GaN (space group P63mc) with 1.39% Sn occupancy of the N sites (6.1×10²⁰ Sn atoms per cm³), non-SOC calculation, ordered array of neutral impurities, host at its undoped r2SCAN lattice constants by TASK on r2SCAN geometries (remark: not checked against measurements) → rms hole–impurity matrix element times supercell volume at momentum transfer 0.40 Å⁻¹, 0.08 eV from the band edge 67 eV Å³
F-43m CdTe containing 4.5×10²⁰ cm⁻³ of Li_Cd defects (3.12% of Cd sites), without spin-orbit coupling, r2SCAN+rVV10 cell size and shape kept as before doping, periodically spaced neutral dopants by LAK on r2SCAN geometries (remark: not checked against measurements) → rms hole–impurity matrix element times supercell volume at momentum transfer 0.48 Å⁻¹, 0.18 eV from the band edge 18 eV Å³
F-43m InSb containing 2.3×10²⁰ cm⁻³ of Cd_In defects (1.56% of In sites), without spin-orbit coupling, r2SCAN+rVV10 cell size and shape kept as before doping, periodically spaced neutral dopants by DFT-r2SCAN (remark: not checked against measurements) → rms hole–impurity matrix element times supercell volume at momentum transfer 0.42 Å⁻¹, 0.18 eV from the band edge 57 eV Å³
Ge (Fd-3m) with Cd on 3.12% of the Ge sites (1.4×10²¹ cm⁻³), periodic array of neutral dopants, at the undoped r2SCAN lattice, no spin-orbit coupling, conduction band edge taken at L by HSE06 on r2SCAN geometries (remark: not checked against measurements) → rms hole–impurity matrix element times supercell volume at momentum transfer 0.78 Å⁻¹, 0.40 eV from the band edge 220 eV Å³